Computed values

1. cubic YB$_6$ (space group Pm$\bar{3}$m): BLYP isotropic shear modulus 78.1 GPa, isotropic Young's modulus 202 GPa, isotropic Poisson's ratio 0.296, elastic constant C11 437 GPa, elastic constant C12 29.5 GPa, elastic constant C13 29.5 GPa [experiment: Young's modulus 383 GPa]
2. monoclinic OsGe$_2$ (space group C2/m): optB86b-vdW volume 15.8 Å³ per atom